Calculated properties

With LAK on r2SCAN geometries, we obtain for a Zn atom (bonded to 4 O at 1.91 to 1.95 Å) in a-InGaZnO4 (cooling rate 270 K/ps) (quenched structure 3, no defects) (remark: such values missed their lab check; a learned potential made the glass) a ⁶⁷Zn C_Q of 13.2 MHz.
With HSE06 on r2SCAN geometries, we obtain for a Zn atom (bonded to 4 O at 1.87 to 2.05 Å) in amorphous In-Ga-Zn oxide (In:Ga:Zn = 3:1:2) (defect-free, quenched sample 6) (remark: such values missed their lab check; a learned potential made the glass) a ⁶⁷Zn C_Q of -26.9 MHz.